Within DFT-r2SCAN, vacancy-mediated antimony diffusion in aluminum (Al) (space group Fm-3m) (on Al's site, paired with a vacancy of Al) is found to have a magnetic moment of Sb at the transition state of 0 μB, a transition-state relaxation volume of 11.1 Å³ and a nearest antimony-aluminum distance at the transition state of 2.83 Å.
Antimony replacing aluminum (Sb_Al) in AlTa2C (space group P63/mmc) was studied in DFT-r2SCAN, where its magnetic moment on the Sb atom equals 0 μB, its relaxation volume ΔV_rel equals 4.6 Å³, its d_min(Sb-Ta) equals 2.86 Å and its d_min(Sb-Al) equals 3.19 Å.
Vacancy-mediated antimony diffusion in tantalum hemicarbide (Ta2C) (space group P-3m1) (on Ta's site, paired with a vacancy of Ta) was studied in DFT-r2SCAN, where its magnetic moment of Sb at the transition state equals 0 μB, its transition-state relaxation volume equals 0.8 Å³, its nearest antimony-carbon distance at the transition state equals 2.43 Å and its nearest antimony-tantalum distance at the transition state equals 2.75 Å.